Computed values

| Formula | Symmetry | Case | lab value | Functional | Remark | Result |
|---|---|---|---|---|---|---|
| ordered Ge<sub>0.0625</sub>Si<sub>0.9375</sub> | P3m1 | applied [0001]–[11-20] shear of +1.2% | - | PBEsol | - | average distance from each atom to its closest neighbor 2.351 Å; shortest center-to-vertex distance in the Ge coordination polyhedron 2.367 Å; first-shell Ge bond distance (max.) 2.408 Å |
| HfTiSi2 | Amm2 | on the lattice of HfTiGe2 | - | PBEsol | - | average distance from each atom to its closest neighbor 2.635 Å; average distance from the Si site to its 12 nearest neighbors 2.916 Å |
| Co<sub>6</sub>HfSi<sub>6</sub>Zr<sub>2</sub> | C2/m | +3% equibiaxial strain in (100), other strain components zero | - | PBE | - | average distance from each atom to its closest neighbor 2.413 Å; shortest center-to-vertex distance in the Co coordination polyhedron 2.270 Å; first-shell Co bond distance (max.) 2.285 Å |
| FeNbS4 | - | sheet | - | PBE | not the ground state | average distance from each atom to its closest neighbor 2.337 Å; separation of the outermost nuclei along the surface normal 3.033 Å; cell parameter a 3.338 Å; b lattice parameter 5.516 Å; average distance from the Fe site to its 6 nearest neighbors 2.317 Å |
| CdSeMoO₆ | - | two-dimensional (2D) nanosheet | - | r2SCAN | - | average distance from each atom to its closest neighbor 1.805 Å; separation of the outermost nuclei along the surface normal 7.838 Å; cell parameter a 5.185 Å; average distance from the Se site to its 4 nearest neighbors 1.885 Å |
| YSc2In2N5 | Imm2 | +1.6% biaxial strain in the (001) plane, other dimensions held | - | PBEsol | - | average distance from each atom to its closest neighbor 2.289 Å; shortest center-to-vertex distance in the In coordination polyhedron 2.312 Å; first-shell In bond distance (max.) 2.407 Å |
| tetragonal lead titanate | - | - | a = 3.904, c = 4.152 Å (tetragonal perovskite, 300 K) | PBEsol | - | average distance from each atom to its closest neighbor 1.991 Å; cell parameter a 3.862 Å; shortest distance between lead and a neighbouring atom 2.493 Å |
| PdNi3In2 | P-6m2 | -1.5% biaxial strain in the (0001) plane, other dimensions held | - | PBEsol | - | average distance from each atom to its closest neighbor 2.505 Å; shortest center-to-vertex distance in the In coordination polyhedron 2.484 Å; first-shell In bond distance (max.) 2.869 Å |